Simulation summary

TiAg (100) surface (P4/nmm), t_film = 8.5 Å
functional: SevenNet-0 (machine-learned potential)
surface energy σ: 1.42 J/m²

WMoS4 (P-6m2), substitutional Sb impurity at the Mo site (Sb_Mo), (0001)-oriented, in-plane biaxial strain of +2%, 1 of 4 sites doped
functional: DFT (PBEsol)
remark: doubtful: it includes the strain energy of another functional's geometry
substitutional energy: 5.89 eV